First-principles data

GaN (P63mc) with Be on 2.08% of the Ga sites (9.2×10²⁰ cm⁻³) (periodic array of neutral dopants, at the undoped r2SCAN lattice, no spin-orbit coupling) was studied in LAK on r2SCAN geometries (remark: the same calculation in HSE06 missed its lab check), where its energy upshift ΔE of the fundamental absorption edge equals 0.224 eV, its m*_h,opt equals 1.50 m_0 and its bare plasma frequency ω_p equals 0.918 eV.
SnO2 (P42/mnm) with Ta on 6.25% of the Sn sites (1.7×10²¹ cm⁻³) (periodic array of neutral dopants, at the undoped r2SCAN lattice, no spin-orbit coupling) was studied in HSE06 on r2SCAN geometries (remark: this method missed its lab check), where its optical bandgap increase with E_F raised rigidly in the undoped host bands to give the same electron count equals 1.856 eV, its optical effective mass m*_opt from rigidly filling the undoped host's conduction band with as many electrons equals 0.430 m_0 and its rigid-band unscreened plasma energy of the pristine host at equal electron density equals 2.35 eV.
Within LAK on r2SCAN geometries, Ti-doped ZnO (P63mc, 6.25% of Zn sites substituted, 2.6×10²¹ cm⁻³) (neutral dopants in a periodic supercell, undoped r2SCAN lattice parameters, without SOC) (remark: the same calculation in HSE06 missed its lab check; dopant states pin the Fermi level, so the carrier count is an estimate) is found to have an optical bandgap increase with E_F raised rigidly in the undoped host bands to give the same electron count of 1.837 eV, an optical effective mass m*_opt from rigidly filling the undoped host's conduction band with as many electrons of 0.558 m_0 and a rigid-band unscreened plasma energy of the pristine host at equal electron density of 2.39 eV.
Within TASK on r2SCAN geometries, S-doped InP (F-43m, 3.1×10²⁰ cm⁻³, 1.56% of P sites substituted) (neutral dopant repeated periodically, cell clamped at the dopant-free r2SCAN+rVV10 lattice, SO coupling ignored) (remark: the same calculation in HSE06 missed its lab check; the sampled k-points may miss some valleys) is found to have an absorption-edge blueshift for the pristine host with as many added electrons and a uniform compensating background of 0.703 eV, a Drude effective mass of the pure host with as many conduction electrons on a homogeneous positive background of 0.266 m_0 and a bare plasma frequency ω_p of the dopant-free host with equally many electrons in jellium of 1.26 eV.
Within LAK on r2SCAN geometries, Zn-doped GaN (P63mc, 2.78% of Ga sites substituted, 1.2×10²¹ cm⁻³) (neutral dopants in a periodic supercell, undoped r2SCAN lattice parameters, without SOC) (remark: the same calculation in HSE06 missed its lab check) is found to have a Moss–Burstein shift from rigid-band doping of the pure host to the same hole concentration of 0.272 eV, a m_opt (pristine host, rigid-band model, equal hole density) of 1.46 m_0 and a bare plasma energy for the same number of holes in the rigid bands of the undoped host of 1.07 eV.
the F-43m phase of InP with Be-for-In substitution at 6.25% of the In positions (doping level 1.2×10²¹ cm⁻³) (neutral dopant repeated periodically, cell clamped at the dopant-free r2SCAN+rVV10 lattice, SO coupling ignored) was studied in LAK on r2SCAN geometries (remark: the same calculation in HSE06 missed its lab check), where its Moss–Burstein shift from rigid-band doping of the pure host to the same hole concentration equals 0.461 eV, its m_opt (pristine host, rigid-band model, equal hole density) equals 0.575 m_0 and its bare plasma energy for the same number of holes in the rigid bands of the undoped host equals 1.71 eV.
Within TASK on r2SCAN geometries, InP (F-43m) with Ge on 3.12% of the P sites (6.1×10²⁰ cm⁻³) (periodic array of neutral dopants, at the undoped r2SCAN+rVV10 lattice, no spin-orbit coupling) (remark: the same calculation in HSE06 missed its lab check) is found to have an energy upshift ΔE of the fundamental absorption edge of 0.167 eV.
Within HSE06 on r2SCAN geometries, the F-43m phase of InP with Mg-for-In substitution at 6.25% of the In positions (doping level 1.2×10²¹ cm⁻³) (neutral dopant repeated periodically, cell clamped at the dopant-free r2SCAN+rVV10 lattice, SO coupling ignored) (remark: this method missed its lab check) is found to have a Moss–Burstein shift from rigid-band doping of the pure host to the same hole concentration of 0.536 eV, a m_opt (pristine host, rigid-band model, equal hole density) of 0.522 m_0 and a bare plasma energy for the same number of holes in the rigid bands of the undoped host of 1.80 eV.
Cd-doped GaAs (F-43m, 6.9×10²⁰ cm⁻³, 3.12% of Ga sites substituted) (neutral dopants in a periodic supercell, undoped r2SCAN lattice parameters, without SOC) was studied in TASK on r2SCAN geometries (remark: the same calculation in HSE06 missed its lab check), where its energy upshift ΔE of the fundamental absorption edge equals 0.332 eV, its m*_h,opt equals 0.410 m_0 and its bare plasma frequency ω_p equals 1.52 eV.
Within r2SCAN, SnO2:Mo (P42/mnm, 3.12% of Sn sites, [Mo] = 8.6×10²⁰ cm⁻³) (neutral dopants in a periodic supercell, undoped r2SCAN lattice parameters, without SOC) (remark: the same calculation in HSE06 missed its lab check; dopant states pin the Fermi level, so the carrier count is an estimate) is found to have an optical bandgap increase with E_F raised rigidly in the undoped host bands to give the same electron count of 0.340 eV, an optical effective mass m*_opt from rigidly filling the undoped host's conduction band with as many electrons of 0.258 m_0 and a rigid-band unscreened plasma energy of the pristine host at equal electron density of 0.678 eV.
GaAs (F-43m) with Se on 3.12% of the As sites (6.9×10²⁰ cm⁻³) (periodic array of neutral dopants, at the undoped r2SCAN lattice, no spin-orbit coupling) was studied in r2SCAN (remark: the same calculation in HSE06 missed its lab check), where its optical bandgap increase with E_F raised rigidly in the undoped host bands to give the same electron count equals 0.798 eV, its optical effective mass m*_opt from rigidly filling the undoped host's conduction band with as many electrons equals 0.198 m_0 and its rigid-band unscreened plasma energy of the pristine host at equal electron density equals 2.19 eV.
Sb-doped ZnO (P63mc, 2.78% of Zn sites substituted, 1.2×10²¹ cm⁻³) (ordered neutral dopants, r2SCAN lattice parameters of the pristine host, site symmetry 3m, spin-orbit coupling neglected) was studied in TASK on r2SCAN geometries (remark: the same calculation in HSE06 missed its lab check; another form is close in energy, and other methods may prefer it), where its optical bandgap increase with E_F raised rigidly in the undoped host bands to give the same electron count equals 1.281 eV, its optical effective mass m*_opt from rigidly filling the undoped host's conduction band with as many electrons equals 0.460 m_0 and its rigid-band unscreened plasma energy of the pristine host at equal electron density equals 1.88 eV.
Within TASK on r2SCAN geometries, Ge (Fd-3m) doped with 1.56 at.% substitutional B (6.8×10²⁰ cm⁻³) (neutral dopants in a periodic supercell, undoped r2SCAN lattice parameters, without SOC, CBM taken at L) (remark: the same calculation in HSE06 missed its lab check) is found to have a blue shift of the absorption edge of the undoped host at the same hole concentration in jellium of 0.678 eV, an optical effective mass for the same hole doping modelled by a uniform neutralising background instead of dopants of 0.268 m_0 and an unscreened ħω_p (undoped host, same hole concentration in jellium) of 1.87 eV.
the F-43m phase of GaAs with Sn-for-Ga substitution at 6.25% of the Ga positions (doping level 1.4×10²¹ cm⁻³) (neutral dopants in a periodic supercell, undoped r2SCAN lattice parameters, without SOC) was studied in LAK on r2SCAN geometries (remark: the same calculation in HSE06 missed its lab check), where its optical bandgap increase with E_F raised rigidly in the undoped host bands to give the same electron count equals 0.758 eV, its optical effective mass m*_opt from rigidly filling the undoped host's conduction band with as many electrons equals 0.249 m_0 and its rigid-band unscreened plasma energy of the pristine host at equal electron density equals 2.76 eV.
Within HSE06 on r2SCAN geometries, Si-doped InAs (F-43m, 6.6×10²⁰ cm⁻³, 3.7% of As sites substituted) (neutral dopant repeated periodically, cell clamped at the dopant-free r2SCAN+rVV10 lattice, SO coupling ignored) (remark: this method missed its lab check) is found to have an energy upshift ΔE of the fundamental absorption edge of 0.379 eV, a m*_h,opt of 0.453 m_0 and a bare plasma frequency ω_p of 1.42 eV.
Within TASK on r2SCAN geometries, β-Ga2O3 (space group C2/m) doped with 3.2×10²¹ cm⁻³ Ce (8.33% substitution on the Ga sublattice) (dopants: neutral and periodic, site neighbors: 6 O, lattice: undoped r2SCAN, SOC: off) (remark: the same calculation in HSE06 missed its lab check; dopant states pin the Fermi level, so the carrier count is an estimate) is found to have an optical bandgap increase with E_F raised rigidly in the undoped host bands to give the same electron count of 0.454 eV, an optical effective mass m*_opt from rigidly filling the undoped host's conduction band with as many electrons of 0.358 m_0 and a rigid-band unscreened plasma energy of the pristine host at equal electron density of 0.989 eV.
InAs (F-43m) with Ge on 1.56% of the As sites (2.8×10²⁰ cm⁻³) (periodic array of neutral dopants, at the undoped r2SCAN+rVV10 lattice, no spin-orbit coupling) was studied in r2SCAN (remark: the same calculation in HSE06 missed its lab check), where its Moss–Burstein shift from rigid-band doping of the pure host to the same hole concentration equals 0.247 eV, its m_opt (pristine host, rigid-band model, equal hole density) equals 0.468 m_0 and its bare plasma energy for the same number of holes in the rigid bands of the undoped host equals 0.904 eV.
Within TASK on r2SCAN geometries, Ti-doped ZnO (P63mc, 2.78% of Zn sites substituted, 1.2×10²¹ cm⁻³) (neutral dopants in a periodic supercell, undoped r2SCAN lattice parameters, without SOC) (remark: the same calculation in HSE06 missed its lab check; dopant states pin the Fermi level, so the carrier count is an estimate) is found to have an optical bandgap increase with E_F raised rigidly in the undoped host bands to give the same electron count of 1.679 eV, an optical effective mass m*_opt from rigidly filling the undoped host's conduction band with as many electrons of 0.520 m_0 and a rigid-band unscreened plasma energy of the pristine host at equal electron density of 2.29 eV.
Within TASK on r2SCAN geometries, Si-doped GaN (P63mc, 6.25% of Ga sites substituted, 2.7×10²¹ cm⁻³) (neutral dopants in a periodic supercell, undoped r2SCAN lattice parameters, without SOC) (remark: the same calculation in HSE06 missed its lab check) is found to have an optical bandgap increase with E_F raised rigidly in the undoped host bands to give the same electron count of 2.227 eV, an optical effective mass m*_opt from rigidly filling the undoped host's conduction band with as many electrons of 0.603 m_0 and a rigid-band unscreened plasma energy of the pristine host at equal electron density of 2.51 eV.
SnO2:Ta (P42/mnm, 2.08% of Sn sites, [Ta] = 5.7×10²⁰ cm⁻³) (neutral dopants in a periodic supercell, undoped r2SCAN lattice parameters, without SOC) was studied in TASK on r2SCAN geometries (remark: the same calculation in HSE06 missed its lab check), where its optical bandgap increase with E_F raised rigidly in the undoped host bands to give the same electron count equals 0.956 eV, its optical effective mass m*_opt from rigidly filling the undoped host's conduction band with as many electrons equals 0.358 m_0 and its rigid-band unscreened plasma energy of the pristine host at equal electron density equals 1.49 eV.
Within r2SCAN, Se-doped InP (F-43m, 3.1×10²⁰ cm⁻³, 1.56% of P sites substituted) (neutral dopant repeated periodically, cell clamped at the dopant-free r2SCAN+rVV10 lattice, SO coupling ignored) (remark: the same calculation in HSE06 missed its lab check) is found to have an optical bandgap increase with E_F raised rigidly in the undoped host bands to give the same electron count of 0.893 eV, an optical effective mass m*_opt from rigidly filling the undoped host's conduction band with as many electrons of 0.258 m_0 and a rigid-band unscreened plasma energy of the pristine host at equal electron density of 1.28 eV.
InP (F-43m) with Cd on 6.25% of the In sites (1.2×10²¹ cm⁻³) (periodic array of neutral dopants, at the undoped r2SCAN+rVV10 lattice, no spin-orbit coupling) was studied in TASK on r2SCAN geometries (remark: the same calculation in HSE06 missed its lab check), where its Moss–Burstein shift from rigid-band doping of the pure host to the same hole concentration equals 0.502 eV, its m_opt (pristine host, rigid-band model, equal hole density) equals 0.520 m_0 and its bare plasma energy for the same number of holes in the rigid bands of the undoped host equals 1.80 eV.
Sn-doped GaAs (F-43m, 6.9×10²⁰ cm⁻³, 3.12% of Ga sites substituted) (neutral dopants in a periodic supercell, undoped r2SCAN lattice parameters, without SOC) was studied in r2SCAN (remark: the same calculation in HSE06 missed its lab check; the sampled k-points may miss some valleys), where its absorption-edge blueshift for the pristine host with as many added electrons and a uniform compensating background equals 0.791 eV, its Drude effective mass of the pure host with as many conduction electrons on a homogeneous positive background equals 0.198 m_0 and its bare plasma frequency ω_p of the dopant-free host with equally many electrons in jellium equals 2.19 eV.
Ge (Fd-3m) with Al on 1.85% of the Ge sites (8.1×10²⁰ cm⁻³) (periodic array of neutral dopants, at the undoped r2SCAN lattice, no spin-orbit coupling, conduction band edge taken at L) was studied in TASK on r2SCAN geometries (remark: the same calculation in HSE06 missed its lab check), where its blue shift of the absorption edge of the undoped host at the same hole concentration in jellium equals 0.745 eV, its optical effective mass for the same hole doping modelled by a uniform neutralising background instead of dopants equals 0.275 m_0 and its unscreened ħω_p (undoped host, same hole concentration in jellium) equals 2.02 eV.
Ge (Fd-3m) substitutionally doped with 1.4×10²¹ cm⁻³ Al (3.12 at.%) (neutral dopants in a periodic supercell, undoped r2SCAN lattice parameters, without SOC, CBM taken at L) was studied in HSE06 on r2SCAN geometries (remark: this method missed its lab check), where its energy upshift ΔE of the fundamental absorption edge equals 0.847 eV, its m*_h,opt equals 0.319 m_0 and its bare plasma frequency ω_p equals 2.43 eV.
Within LAK on r2SCAN geometries, Ge (Fd-3m) doped with 0.463 at.% substitutional Al (2.0×10²⁰ cm⁻³) (neutral dopants in a periodic supercell, undoped r2SCAN lattice parameters, without SOC, CBM taken at L) (remark: the same calculation in HSE06 missed its lab check) is found to have an energy upshift ΔE of the fundamental absorption edge of 0.272 eV, a m*_h,opt of 0.270 m_0 and a bare plasma frequency ω_p of 1.02 eV.
Within TASK on r2SCAN geometries, SnO2:Sb (P42/mnm, 3.12% of Sn sites, [Sb] = 8.6×10²⁰ cm⁻³) (neutral dopants in a periodic supercell, undoped r2SCAN lattice parameters, without SOC) (remark: the same calculation in HSE06 missed its lab check) is found to have an optical bandgap increase with E_F raised rigidly in the undoped host bands to give the same electron count of 1.202 eV, an optical effective mass m*_opt from rigidly filling the undoped host's conduction band with as many electrons of 0.388 m_0 and a rigid-band unscreened plasma energy of the pristine host at equal electron density of 1.75 eV.
Within LAK on r2SCAN geometries, S-doped GaAs (F-43m, 8.1×10²⁰ cm⁻³, 3.7% of As sites substituted) (neutral dopants in a periodic supercell, undoped r2SCAN lattice parameters, without SOC) (remark: the same calculation in HSE06 missed its lab check; the sampled k-points may miss some valleys) is found to have an absorption-edge blueshift for the pristine host with as many added electrons and a uniform compensating background of 0.651 eV, a Drude effective mass of the pure host with as many conduction electrons on a homogeneous positive background of 0.217 m_0 and a bare plasma frequency ω_p of the dopant-free host with equally many electrons in jellium of 2.27 eV.
Within r2SCAN, Ge (Fd-3m) doped with 0.463 at.% substitutional In (2.0×10²⁰ cm⁻³) (neutral dopants in a periodic supercell, undoped r2SCAN lattice parameters, without SOC, CBM taken at L) (remark: the same calculation in HSE06 missed its lab check) is found to have a blue shift of the absorption edge of the undoped host at the same hole concentration in jellium of 0.348 eV, an optical effective mass for the same hole doping modelled by a uniform neutralising background instead of dopants of 0.260 m_0 and an unscreened ħω_p (undoped host, same hole concentration in jellium) of 1.04 eV.
Within TASK on r2SCAN geometries, the F-43m phase of InAs with Sn-for-In substitution at 6.25% of the In positions (doping level 1.1×10²¹ cm⁻³) (neutral dopant repeated periodically, cell clamped at the dopant-free r2SCAN+rVV10 lattice, SO coupling ignored) (remark: the same calculation in HSE06 missed its lab check; the sampled k-points may miss some valleys) is found to have an absorption-edge blueshift for the pristine host with as many added electrons and a uniform compensating background of 1.499 eV, a Drude effective mass of the pure host with as many conduction electrons on a homogeneous positive background of 0.272 m_0 and a bare plasma frequency ω_p of the dopant-free host with equally many electrons in jellium of 2.38 eV.
Within r2SCAN, ZnO (P63mc) with Sb on 2.08% of the Zn sites (8.8×10²⁰ cm⁻³) (periodic array of neutral dopants, at the undoped r2SCAN lattice, site symmetry 3m, no spin-orbit coupling) (remark: the same calculation in HSE06 missed its lab check; another form is close in energy, and other methods may prefer it) is found to have an optical bandgap increase with E_F raised rigidly in the undoped host bands to give the same electron count of 1.176 eV, an optical effective mass m*_opt from rigidly filling the undoped host's conduction band with as many electrons of 0.437 m_0 and a rigid-band unscreened plasma energy of the pristine host at equal electron density of 1.67 eV.
GaAs (F-43m) with S on 1.56% of the As sites (3.4×10²⁰ cm⁻³) (periodic array of neutral dopants, at the undoped r2SCAN lattice, no spin-orbit coupling) was studied in TASK on r2SCAN geometries (remark: the same calculation in HSE06 missed its lab check), where its optical bandgap increase with E_F raised rigidly in the undoped host bands to give the same electron count equals 0.592 eV, its optical effective mass m*_opt from rigidly filling the undoped host's conduction band with as many electrons equals 0.189 m_0 and its rigid-band unscreened plasma energy of the pristine host at equal electron density equals 1.58 eV.